DFT results

manganese aluminum [Pm-3m, no. 221], bismuth replacing manganese, 1 in every 16 substituted | r2SCAN+rVV10 | density of states within about 0.4 eV of the Fermi energy 0.525 states/eV per atom | degree of spin polarisation around E_F -43.96 % | maximum spin magnetic moment on a single atom 3.497 μ_B
La2PdCu3 [Fmmm], neutral Pd vacancy, 36-atom cell | DFT (r2SCAN) | mean radial shift ⟨Δr⟩ of the defect's first neighbours (negative if inward) -0.022 Å | largest displacement magnitude among host-lattice atoms 0.030 Å